First-principles data

Within RPBE, a dangling bond of N3≡Ga• type near the SiO2 interface with both polar faces of GaN (0.7 Å into the GaN from interface 1, the Ga face, (0001), of GaN against SiO2, total charge 0, reaction: Ga-H + H′2 → Ga-H′ + HH′) (remark: one path at one site in one model; an end point may not be fully relaxed; the path dips below its end; not checked against measurements) is found to have a ΔE of the final state (reference: passivated site alone at q = 0 and free H2) of 0.34 eV.
Within HISS, a Si dangling bond backed by two Si and one O near the SiO2/Si0.75Ge0.25(001) interface, with the Si0.75Ge0.25 strained to Si (0.7 Å into the Si0.75Ge0.25 from interface 2, total charge 0, reaction: Si-H + H′2 → Si-H′ + HH′) (remark: one path at one site in one model; the products have a lower arrangement; the same calculation in HSE06 missed its lab check) is found to have a ΔE of the final state (reference: passivated site alone at q = 0 and free H2) of 0.85 eV.
Si dangling bond back-bonded to two Si and one O near the HfO2/Si(001) interface (0.6 Å into the Si from interface 2, the lower (001) face of Si against HfO2, total charge 0, reaction: Si-H + H′2 → Si-H′ + HH′) was studied in HSE06 (remark: one path at one site in one model; the products have a lower arrangement; this method missed its lab check), where its ΔE of the final state (reference: passivated site alone at q = 0 and free H2) equals 0.82 eV.
a dangling bond on an N atom bonded to two Si, near Si3N4/polar-GaN interfaces (2.4 Å into the amorphous Si3N4 from interface 2, the N face, (000-1), of GaN against Si3N4, total charge 0, reaction: N-H + H′2 → N-H′ + HH′) was studied in RPBE (remark: one path at one site in one model; an end point may not be fully relaxed; not checked against measurements), where its ΔE of the final state (reference: passivated site alone at q = 0 and free H2) equals 0.83 eV.
a Ge dangling bond back-bonded to three O atoms near the GeO2/Ge(001) interface (3.7 Å into the amorphous GeO2 from interface 2, total charge 0, reaction: Ge-H + H′2 → Ge-H′ + HH′) was studied in HSE06 (remark: one path at one site in one model; the products have a lower arrangement; not checked against measurements), where its ΔE of the final state (reference: passivated site alone at q = 0 and free H2) equals 0.32 eV.